Computed values

[r2SCAN shifted to the HSE06 gap] rhombohedral AcH₃F₆ (#160): refractive index in the long-wavelength limit = 1.39, electronic contribution to the dielectric constant = 1.94, index of refraction at 589 nm = 1.40, Δn(λ → ∞) = 0.009, 589 nm birefringence = 0.009, V-number = 110
[r2SCAN+U shifted to the HSE06 gap] SCGO (SrGa₃Cr₉O₁₉): refractive index in the long-wavelength limit = 2.10, electronic contribution to the dielectric constant = 4.40, index of refraction at 589 nm = 2.15, Δn(λ → ∞) = 0.044, 589 nm birefringence = 0.047, V-number = 29
[r2SCAN+rVV10 shifted to the HSE06 gap] monoclinic C₁₆H₁₆N₂O₂S₂ (#15): refractive index in the long-wavelength limit = 1.79, electronic contribution to the dielectric constant = 3.19, index of refraction at 589 nm = 1.83, Δn(λ → ∞) = 0.149, 589 nm birefringence = 0.169, V-number = 26
[r2SCAN+rVV10 shifted to the HSE06 gap] C10H9FN2O4 (P-1): refractive index in the long-wavelength limit = 1.83, electronic contribution to the dielectric constant = 3.33, index of refraction at 589 nm = 1.91, Δn(λ → ∞) = 0.521, 589 nm birefringence = 0.665, V-number = 11